Na₃Ir₃Se₅S (Cm) was studied in r2SCAN+SOC, where its energy of mixing from NaIrS2 and NaIrSe2 in the R-3m structure equals 5.738 meV/atom.